Calculated properties

methylated amorphous SiO2 (a model of SiOCH), with 2.8 Si-CH3 and 1.4 OH per nm², reaction O-H* + Al(iBu)3 → O-Al(iBu)2* + isobutane (Al(iBu)3 = triisobutylaluminium), 1.45 nm² cell, gas at 10 Pa by transition-state theory on ωB97M-V//r²SCAN+rVV10 (remark: not checked against measurements; one patch of a glass that a learned potential made; the slab may have a lower form) → Arrhenius activation energy of desorption of the gaseous product (250 °C) 0.33 eV, log10 of the rate constant of desorption of the gaseous product in s⁻¹ (250 °C) 12.3
amorphous HfO₂ with 6.7 OH/nm², reaction [C4H10O3P]H* + Ru(EtCp)2 → [C4H10O3P]Ru(EtCp)* + EtCpH (Ru(EtCp)2 = bis(ethylcyclopentadienyl)ruthenium) at a full inhibitor layer of butylphosphonic acid (bound by BuPO3H2 + OH* → PC4H10O3* + H2O; 3.3 per nm²), 1.19 nm² surface unit cell, gas-phase pressure of 10 Pa by transition-state theory on r²SCAN+rVV10 (remark: not checked against measurements; one patch of a glass that a learned potential made; with estimated vibrations) → Arrhenius activation energy of desorption of the gaseous product (250 °C) 0.79 eV, log10 of the prefactor of desorption of the gaseous product in s⁻¹ (250 °C) 18.7, log10 of the rate constant of desorption of the gaseous product in s⁻¹ (250 °C) 11.1
β-Si₃N₄(0001) with mixed OH/NH termination (6.0 and 6.0 groups per nm², respectively), reaction OH* + aniline → NHPh* + H2O, 1.50 nm² surface unit cell, gas-phase pressure of 10 Pa by transition-state theory on ωB97M-V//r²SCAN+rVV10 (remark: not checked against measurements; the slab has a lower form) → Arrhenius activation energy of desorption of the gaseous product (250 °C) 0.37 eV, log10 of the rate constant of desorption of the gaseous product in s⁻¹ (250 °C) 11.6
amorphous Al₂O₃ with 7.2 OH/nm², reaction O-H* + Hf(OtBu)4 → O-Hf(OtBu)3* + tBuOH (Hf(OtBu)4 = tetrakis(tert-butoxo)hafnium), 2.22 nm² surface unit cell, gas-phase pressure of 10 Pa by transition-state theory on ωB97M-V//r²SCAN+rVV10 (remark: not checked against measurements; one patch of a glass that a learned potential made; other bonds change too; the slab has a lower form) → Arrhenius activation energy of desorption of the gaseous product (250 °C) 0.73 eV, log10 of the rate constant of desorption of the gaseous product in s⁻¹ (250 °C) 12.1